Computed values

Q: What does DFT-PBE give for In4AlSb5 in I-4, No. 82?
A: The unit cell dimension a is 10.35 angstrom, the cell length c is 6.553 angstrom, the ρ is 5.177 g/cm^3, the mean nearest-neighbor separation is 2.786 angstrom and the Sb–neighbour distance averaged over the 4 closest atoms is 2.838 angstrom.